Nb3B2 [P4/mbm, no. 127], Sc-on-Nb substitution (6-fold site), substitution level 1/18; mBEEF; density of states within about 0.4 eV of the Fermi level 0.357 states/eV per atom
NbTaSi3C5 [P3m1, no. 156], N-on-C substitution (site 3 of 5), 20% N-doped; PBEsol; lattice constant a 3.155 Å; lattice constant c 13.46 Å; mean distance from the doped site to its 4 nearest neighbours 1.932 Å; change in volume per atom -1.307 %